Simulation summary

With HSE, we obtain for the phosphorus–nitrogen complex (P$_{N}$–N$_{i}$) in wurtzite gallium mononitride (charge 0, spin 1/2, about Cs symmetry, nucleus: Ga with 3 N at 1.92 to 1.97 Å and 1 P at 2.18 Å, 2.18 Å from the atom with the most spin) (remark: the isotropic part lacks core polarization) a smallest-magnitude principal value of the ⁶⁹Ga hyperfine tensor of -55.6 MHz, a ⁶⁹Ga principal hyperfine coupling constant (second largest in magnitude) of -59.8 MHz and a principal value of A(⁶⁹Ga) with the greatest magnitude of -71.9 MHz. Calculations on the gallium–sulfur complex (Ga$_{As}$–S$_{As}$) in zinc-blende gallium monoarsenide (space group F$\bar{4}$3m) (charge 0, spin 1/2, about C1 symmetry, nucleus: Ga with 1 Ga at 2.43 Å and 3 As at 2.46 to 2.51 Å, 2.43 Å from the atom with the most spin) with HSE (remark: sensitive to the k-mesh; the isotropic part lacks core polarization) yield a smallest-magnitude principal value of the ⁶⁹Ga hyperfine tensor of 160 MHz, a ⁶⁹Ga principal hyperfine coupling constant (second largest in magnitude) of 165 MHz and a principal value of A(⁶⁹Ga) with the greatest magnitude of 225 MHz.